DFT results

Compound, Symmetry, Method, Result
Na₃WF₈, "C2/c, #15", r²SCAN+U, magnitude of the spin contribution to the tungsten magnetic moment in the presence of SOC 0.50 μ_B; spin contribution to the total magnetic moment with SOC 0.99 μB per formula unit
P₂Se₂O₉, "Cc, #9", r2SCAN meta-GGA, electron effective mass in a direction tilted 3 degrees from the a axis 3.9 mₑ; electron effective mass at 3° from the normal to the ab plane 15 mₑ